Within HSE06 on r2SCAN+rVV10 geometries, the MoSe<sub>2</sub>(1L)/In<sub>2</sub>S<sub>3</sub>(1L) stack (polar In<sub>2</sub>S<sub>3</sub>, α-In<sub>2</sub>Se<sub>3</sub> prototype) (2×2 on √3×√3 cells, rotated by 30°, the polar layer strained to fit, the polar layer's dipole away from MoSe2, which lies on its sixfold side) (remark: not checked against measurements) is found to have a valence band offset (MoSe2's edge minus the polar layer's) of 1.859 eV, a valence band edge of MoSe2 relative to the vacuum below the polar layer of -4.127 eV, a conduction band offset (MoSe2's edge minus the polar layer's) of 1.593 eV and a conduction band edge of MoSe2 relative to the vacuum below the polar layer of -2.194 eV.

AuCd-type MoIr (averaged over orientations, single crystal with fully diffuse surfaces) was studied in r2SCAN + a Boltzmann size-effect model (remark: not checked against measurements; its bulk resistivity comes from a calculation that missed its lab check; the phonons aren't converged), where its square-wire resistivity at 295 K (5 nm wide) equals 25.8 μΩ cm, its square-wire resistivity at 295 K (10 nm wide) equals 18.4 μΩ cm, its square-wire resistivity at 295 K (20 nm wide) equals 14.7 μΩ cm and its square-wire resistivity at 295 K (50 nm wide) equals 12.6 μΩ cm.